Computed values

At the DFT (PBEsol) level, the (10-10) surface plane of Al3MnY3Si2 (No. 189) (17.7 Å film) (remark: not the ground state) shows a nearest-neighbor distance averaged over all atoms of 2.693 Å, a geometric slab thickness excluding atomic radii of 16.57 Å and a shortest interatomic contact of 2.602 Å. At the rVV10 level, a 2D sheet of MoZrPdSe6 (No. 8) (1 layer) (remark: doubtful) shows a vacuum work function of 5.54 eV. At the DFT (PBEsol) level, CoPdSb2 (P-3m1) (remark: without LO-TO splitting) shows a highest Γ-point phonon frequency of 255 cm-1. At the DFT (r2SCAN) level, Ca2YAg (P4mm) shows an a of 3.689 Å, a unit-cell edge length c of 9.516 Å, a volumetric mass density of 3.550 g/cm^3, a nearest-neighbor distance averaged over all atoms of 3.267 Å and a shortest interatomic contact of 3.068 Å. According to DFT (r2SCAN), a neutral Se vacancy (3-fold site) in Cr4GeSe8 (F-43m) (26-atom cell, from the pure elements) has an E_f of 1.99 eV. According to r²SCAN0, Se_{S} (site 1 of 2) in Cd2OS (No. 8) (25% Se) has a theoretical largest gap near E_F of 1.891 eV and a theoretical energy gap between occupied and unoccupied states of 1.891 eV. According to DFT (LDA), the (010) surface plane of Cu4Pd (No. 12) (5.5 Å film) (remark: doubtful) has a N(E) within ~0.2 eV of E_F of 0.418 states/eV per atom. According to r²SCAN+rVV10, Mn_{Sc} in Al3Ga2PtSc3 (No. 189) (1 in 9) has a N(E) within ~0.4 eV of E_F of 0.261 states/eV per atom, a DOS spin polarization near E_F of 8.70 %, a M_tot per cell of 4.498 μB and a highest spin magnetic moment among all atomic sites of 4.235 μB. According to MACE-MPA-0 (machine-learned potential), Fe4IrAl5 (P4/mmm) (remark: without LO-TO splitting) has a highest Γ-point phonon frequency of 330 cm-1. At the DFT (r2SCAN) level, a neutral Te-on-Pt antisite (next to 2 Ag and 4 Te) in Pt2AgTe3 (P-3m1) (36-atom cell) shows an average outward relaxation of the first-neighbor shell around the defect of 0.262 Å and a maximum atomic displacement in the host lattice of 0.336 Å. At the DFT (PBEsol) level, Ga2ZnCu2Se3S2 (No. 8) shows a ΔE_f of -0.55 eV atom⁻¹. At the DD-RSH-CAM level, P_{Zn} (site 1 of 2) in trizinc divanadate (No. 64) (1 in 6) (remark: doubtful: the k-mesh, or the interpolation on it, may be too coarse) shows a theoretical energy gap between occupied and unoccupied states of 0.728 eV.